{"formula": "ordered HfS0.4Se1.2Te0.4", "sg": "P3m1, trigonal", "xc": "PET-OMat-S (machine-learned potential)", "remark": "doubtful: it includes the strain energy of another functional's geometry", "formation energy from the elements [eV atom⁻¹]": -1.27}
{"formula": "LaPtZnAl2", "sg": "I4mm, tetragonal", "xc": "PBEsol", "atomic volume [Å3/atom]": 19.4}
{"formula": "cesium hexabromohafnate (Cs2HfBr6)", "sg": "P-3m1, trigonal", "xc": "PBEsol", "static relative permittivity": 8.4}
{"formula": "Nb3VC2Si2", "sg": "Pm, monoclinic", "xc": "SOGGA", "formation energy from the elements [eV atom⁻¹]": -0.59}
{"formula": "MgZrAuAg", "sg": "F-43m, cubic", "xc": "PBEsol+SOC", "compression modulus [GPa]": 119}
{"formula": "LiNbRhIn", "sg": "F-43m, cubic", "xc": "PBEsol", "m_h* (harmonic average over directions) [m_e]": 0.284, "Voigt–Reuss–Hill shear modulus [GPa]": 71.74, "Young's modulus (Voigt–Reuss–Hill average) [GPa]": 186.2, "elastic stiffness constant C11 [GPa]": 215.8, "elastic stiffness constant C12 [GPa]": 122.0}
{"formula": "ZnPd2In", "sg": "Fm-3m, cubic", "xc": "LAK", "formation energy from the elements [eV atom⁻¹]": -0.51}
{"formula": "WTi5C4Si2", "sg": "P3m1, trigonal", "xc": "SCAN", "D(E) averaged from about 0.4 eV below to about 0.4 eV above E_F [states/eV per atom]": 0.291}